Within optB88-vdW on rev-vdW-DF2 geometries, an ordered monolayer of the carboxylic acid C5H10O2 (R-COOH → RCOO* + H*, R = butyl, H* on a surface anion) on bare (001)-oriented monoclinic HfO2 surface (remark: this kind of calculation missed its lab check; at one density or more, includes a rearrangement of the surface) is found to have a packing density with the lowest energy per molecule (out of 2.53 and 3.79) of 2.53 molecules/nm².

An ordered monolayer of the thiol C2H6S (R-SH → RS* + ½ H2, R = ethyl) on pristine W(110) was studied in rev-vdW-DF2 (remark: this kind of calculation missed its lab check), where its packing density with the lowest energy per molecule (out of 3.54, 4.04 and 4.72) equals 3.54 molecules/nm².

Within rev-vdW-DF2, an ordered monolayer of the phosphonic acid C6H6F9O3P (R-PO(OH)2 → RPO3H* + ½ H2, R = 1H,1H,2H,2H-perfluorohexyl) on pristine Cu(111) (remark: this kind of calculation missed its lab check) is found to have a packing density with the lowest energy per molecule (out of 2.6, 3.04 and 3.64) of 3.64 molecules/nm².

Within rev-vdW-DF2, an ordered monolayer of the alcohol C12H26O (R-OH → RO* + H*, R = dodecyl, H* on a surface anion) on bare (001)-oriented monoclinic WO3 surface (remark: this kind of calculation missed its lab check; at one density or more, protons moved, so the layer isn't quite the equation's product) is found to have a packing density with the lowest energy per molecule (out of 1.84 and 3.69) of 3.69 molecules/nm².